{"formula": "ordered Ti0.25Zr0.75Rh", "sg": "Pmmm", "xc": "PET-OMat-S (machine-learned potential)", "lowest zone-center optical phonon frequency (negative if imaginary) [cm^-1]": -37.44}
{"formula": "C12H12CrO6", "sg": "R3", "xc": "rVV10", "lowest zone-center optical phonon frequency (negative if imaginary) [cm^-1]": 73.76}
{"formula": "La4SbP2Te", "sg": "P2/m", "xc": "HSE06", "lowest zone-center optical phonon frequency (negative if imaginary) [cm^-1]": 73.95}
{"formula": "Fe4Ir2GaSn", "sg": "P-4m2", "xc": "PBEsol", "lowest zone-center optical phonon frequency (negative if imaginary) [cm^-1]": 70.84}